Computed values

Zn4SiGeO8 (I-4, no. 82); MGGAC; hole mass (harmonic mean over directions): 2.881 m_e
AlIn4BP4As2 (P1, no. 1); r²SCAN; hole mass (harmonic mean over directions): 0.187 m_e; energy of mixing from In2BP2As and In2AlP2As in the Cm structure: 3.438 meV/atom
GaInCdGeN4 (I-4, no. 82); HSEsol; hole mass (harmonic mean over directions): 0.375 m_e
In2BeGeN4 (I-42m, no. 121); EV93; hole mass (harmonic mean over directions): 0.336 m_e
Cs2KNa3I6 (Cm); SOGGA; hole mass (harmonic mean over directions): 1.109 m_e
MgAg2SiTeS3 (Cm); r²SCAN+D4; hole mass (harmonic mean over directions): 0.821 m_e
SnAt2 (C2/m, no. 12); r²SCAN+rVV10; hole mass (harmonic mean over directions): 0.469 m_e; shear modulus (Hill average): 7.53 GPa; Young's modulus (Hill average): 19.53 GPa; Poisson's ratio (Hill average): 0.296
AuAgLa6O12 (C2/m, no. 12); PBEsol+D3(BJ) (remark: doubtful); hole mass (harmonic mean over directions): 1.992 m_e
Pb3MgTeS2Se (P1, no. 1); r²SCAN; hole mass (harmonic mean over directions): 0.238 m_e
Al6GaInP4As4 (Imm2, no. 44); MS-PBEl; hole mass (harmonic mean over directions): 0.262 m_e; energy of mixing from InAl3P2As2 and GaAl3P2As2 in the Amm2 structure: 2.430 meV/atom
PtMnS2O8 (C2/m, no. 12); HSEsol (remark: doubtful); hole mass (harmonic mean over directions): 2.330 m_e
TaInBaO5 (C2/c, no. 15); r²SCAN+D3(BJ)-ATM; hole mass (harmonic mean over directions): 3.562 m_e
PdPtOCl2 (C2/c); r²SCAN; hole mass (harmonic mean over directions): 1.741 m_e; energy of mixing from Pd2OCl2 and Pt2OCl2 in the I41/amd structure: -2.981 meV/atom
ZnHgMgS3 (Imm2, no. 44); mTASK; hole mass (harmonic mean over directions): 0.610 m_e
InGaAl4SbAs5 (Cm); r²SCAN; hole mass (harmonic mean over directions): 0.203 m_e; energy of mixing from InGaAl4Sb6 and InGaAl4As6 in the Cm structure: 31.18 meV/atom
CdZn4Se4Te (I-4m2); GGA-PBEsol; hole mass (harmonic mean over directions): 0.190 m_e; shear modulus (Hill average): 24.22 GPa; Young's modulus (Hill average): 63.91 GPa; elastic constant C11: 97.99 GPa; elastic constant C12: 29.96 GPa